{"formula": "chalcopyrite cadmium tin arsenide", "case": "+0.75% biaxial strain in the (110) plane", "xc": "PET-OMat-S (machine-learned potential)", "atomic volume [Å3/atom]": 29.9}
{"formula": "TiNb2", "sg": "Cmcm", "xc": "DFT (PBEsol)", "atomic volume [Å3/atom]": 17.1}
{"formula": "hexagonal YNi2Mg3", "sg": "P6/mmm", "xc": "optB86b-vdW", "atomic volume [Å3/atom]": 18.4}
{"formula": "tetragonal Cd5S4Se", "sg": "I4/m", "xc": "DFT-LDA", "atomic volume [Å3/atom]": 19.7}
{"formula": "Mo4Mn5CrFe2", "sg": "C2/m", "xc": "r2SCAN meta-GGA", "atomic volume [Å3/atom]": 12.1}
{"formula": "cubic Mg6Si2NF", "sg": "Fm-3m", "case": "-1.6% biaxial strain in the (111) plane", "xc": "DFT-LDA", "atomic volume [Å3/atom]": 14.7}
{"formula": "tetragonal TaPd", "sg": "P4/nmm", "xc": "SevenNet-0 (machine-learned potential)", "atomic volume [Å3/atom]": 16.8}
{"formula": "tetragonal Mn2CoPd", "sg": "P4/mmm", "xc": "DFT (PBEsol)", "atomic volume [Å3/atom]": 12.9}
{"formula": "orthorhombic C2H6I5SeTa", "sg": "Cmc21", "xc": "rVV10", "atomic volume [Å3/atom]": 24.3}
{"formula": "HgGaTe2", "sg": "I4/mcm", "xc": "DFT (PBEsol)", "atomic volume [Å3/atom]": 26.9}
{"formula": "monoclinic FeCo3Pt", "sg": "P21/m", "case": "at 12 GPa", "xc": "PET-OMat-S (machine-learned potential)", "atomic volume [Å3/atom]": 10.9}
{"formula": "trigonal Co5Ge", "sg": "P-3m1", "case": "at 2.5 GPa", "xc": "HSE06 hybrid DFT", "atomic volume [Å3/atom]": 11.8}
{"formula": "hexagonal Ti6FeGa2", "sg": "P-62m", "xc": "r2SCAN+rVV10", "atomic volume [Å3/atom]": 15.7}
{"formula": "tetragonal MnFeCoPd", "sg": "I-4m2", "xc": "SevenNet-l3i5 (machine-learned potential)", "remark": "not the ground state", "atomic volume [Å3/atom]": 12.3}
{"formula": "orthorhombic Hg5STe4", "sg": "Imm2", "case": "+1% biaxial strain in the (010) plane", "xc": "PET-OMAD-S (machine-learned potential)", "atomic volume [Å3/atom]": 32.9}
{"formula": "hexagonal V4ZnC2As", "sg": "P-6m2", "case": "+1.5% uniaxial strain along [11-20]", "xc": "DFT (PBEsol)", "atomic volume [Å3/atom]": 11.7}